First-principles data

The (10-10) surface of MnCoGe (P63/mmc) (13.9 Å film) was studied in LDA, where its net magnetization equals 1.0 μB per atom. BaDy2NiO5 (Immm) was studied in TM, where its net magnetization equals 1.3 μB per atom. Within r2SCAN, Mn4Co8ZnIn3 (Pm-3m) is found to have a net magnetization of 1.4 μB per atom. Within r2SCAN+SOC, a (101)-oriented surface of lanthanum chromium phosphide LaCr2P2 (I4/mmm) (7.1-Å-thick slab) is found to have a net magnetization of 0.9 μB per atom. intermetallic Mn2Al5Ga (Pnnm) was studied in PBEsol, where its net magnetization equals 0.2 μB per atom. The (110) surface of HfTa2Mn3 (P4/mmm) (8.6 Å film) was studied in r2SCAN, where its net magnetization equals 0.6 μB per atom. The (101) surface of Mg4FeRh5 (P4/mmm) (9.0 Å film) was studied in PBEsol, where its net magnetization equals 0.4 μB per atom. The (100) surface of FePd2Ni5 (I4/mmm) (5.5 Å film) was studied in r2SCAN, where its net magnetization equals 1.0 μB per atom. NpH2 (Fm-3m) was studied in r2SCAN+SOC (remark: not the ground state), where its net magnetization equals 1.1 μB per atom. Within HSE06, the intermetallic FeCo2Pt(110) surface (P4mm) (5.6-Å-thick slab) is found to have a net magnetization of 1.9 μB per atom. Within r2SCAN, intermetallic Fe2Co5PtNi4 (P-1) is found to have a net magnetization of 1.5 μB per atom. Within HSE06, SrCa3FePtO8 (Amm2) is found to have a net magnetization of 0.3 μB per atom. the intermetallic Ru3Co2Ni(11-20) surface (P3m1) (3.9-Å-thick slab) was studied in LDA, where its net magnetization equals 0.7 μB per atom. A (110)-oriented surface of manganese vanadium sulfide Mn2VS4 (C2/m) (9.2-Å-thick slab) was studied in r2SCAN, where its net magnetization equals 1.6 μB per atom. Within r2SCAN+rVV10, CrMnSb2O8 (Cmmm) (remark: not the ground state) is found to have a net magnetization of 0.6 μB per atom. Within HSE06, the (010) surface of FeCo3Pd3 (Imm2) (7.1 Å film) is found to have a net magnetization of 1.5 μB per atom. Fe3In4 (C2/m) was studied in HSE06, where its net magnetization equals 1.1 μB per atom. Within r2SCAN, the intermetallic Co2NiAl(100) surface (I-4m2) (5.4-Å-thick slab) is found to have a net magnetization of 0.9 μB per atom. Within PBEsol, NiSbO4 (I41md) is found to have a net magnetization of 0.2 μB per atom. BaSr3Ni2O8 (Amm2) was studied in r2SCAN, where its net magnetization equals 0.1 μB per atom. A two-dimensional crystal of copper fluoride CuF3 (C2/m) (2-layer slab) was studied in rVV10, where its net magnetization equals 0.5 μB per atom. Within LDA+U, CsGdTe4 (P4/nbm) is found to have a net magnetization of 1.2 μB per atom. intermetallic Mn2NiPd (P4/mmm) was studied in r2SCAN+rVV10 (remark: doubtful: it relaxed to a cell whose proportions differ from the given one's by over 8%), where its net magnetization equals 2.3 μB per atom. Within HSE06, the intermetallic FePd2Zn(110) surface (P4/mmm) (5.9-Å-thick slab) is found to have a net magnetization of 0.9 μB per atom. Within HSE06, intermetallic Nb4VSn2 (R-3m) is found to have a net magnetization of 0.2 μB per atom. Mn2Fe2Pd5PtNi6 (Fmmm) was studied in SOGGA11, where its net magnetization equals 1.2 μB per atom. Within PBEsol, Co2Au10In3Sn (Cm) is found to have a net magnetization of 0.2 μB per atom. A (110)-oriented surface of cobalt vanadium oxide Co2V2O7 (C2/m) (9.8-Å-thick slab) was studied in HSE06, where its net magnetization equals 0.5 μB per atom. the intermetallic Co2Cu5(110) surface (I4/mmm) (8.8-Å-thick slab) was studied in vdW-DF-cx, where its net magnetization equals 0.5 μB per atom. Within SOGGA, the (110) surface of NiTaO4 (I41md) (9.3 Å film) is found to have a net magnetization of 0.2 μB per atom. Within WC, L12 Fe3Ni (Pm-3m) is found to have a net magnetization of 1.4 μB per atom. Co8SiGe3 (Pm) was studied in r2SCAN, where its net magnetization equals 0.5 μB per atom.